Computed values

Pb3Be2S5 (I4/mmm) was studied in r²SCAN, where its E_f equals -0.5 eV/atom. Cu2AgInTiSe4 (P-42m) was studied in HSE, where its E_f equals -0.6 eV/atom. Within GGA-PBEsol, tetragonal Mo4CrSi3 (I4/mcm, #140) is found to have an E_f of -0.5 eV/atom. Within HSE, rhombohedral Be4CdSe2Te3 (R3m, #160) (remark: doubtful: it includes the strain energy of another functional's geometry) is found to have an E_f of -0.6 eV/atom. tetragonal Hf3Ga2 (P4/mbm, #127) was studied in LAK (remark: doubtful: it includes the strain energy of another functional's geometry), where its E_f equals -0.5 eV/atom. Within DFT-LDA, trigonal Hf3VS2Se6 (P3m1, #156) (remark: doubtful: it includes the strain energy of another functional's geometry) is found to have an E_f of -1.3 eV/atom. monoclinic Fe4Pt3Pd (C2/m, #12) was studied in PET-OMat-S (machine-learned potential), where its E_f equals -0.2 eV/atom. Within r²SCAN, orthorhombic Au2Cu3NiSn2 (Amm2, #38) is found to have an E_f of 0.0 eV/atom. Within r2SCAN+D3(BJ), Ca6SbP5 (P31m) (remark: doubtful: it includes the strain energy of another functional's geometry) is found to have an E_f of -1.2 eV/atom. Within SevenNet-l3i5 (machine-learned potential), CoPd2PtNi4 (P4/mmm) is found to have an E_f of 0.0 eV/atom. Within GGA-PBEsol, trigonal LaGdGeN2O2 (P3m1, #156) is found to have an E_f of -1.8 eV/atom. Within BEEF-vdW, Fe2Pt5Ni3 (C2/m) (remark: doubtful: it includes the strain energy of another functional's geometry) is found to have an E_f of -0.1 eV/atom. Within GGA-PBEsol, ZrV2Ti3Ge2Si (Amm2) is found to have an E_f of -0.6 eV/atom. Within r²SCAN, orthorhombic MnTe5 (Cmmm, #65) (remark: not the ground state) is found to have an E_f of -0.2 eV/atom. AgAuNiSb (P3m1) was studied in PET-OMat-S (machine-learned potential), where its E_f equals 0.2 eV/atom. Within vdW-DF-C09, Pt2PdMn3 (P3m1) (spins ferromagnetic) (remark: doubtful: it includes the strain energy of another functional's geometry) is found to have an E_f of 0.1 eV/atom.